Simulation summary

Calculations on ordered GaSb$_{0.2}$As$_{0.8}$ [#160] with DFT-PBE yield a volume per atom of 25.0 A^3/atom.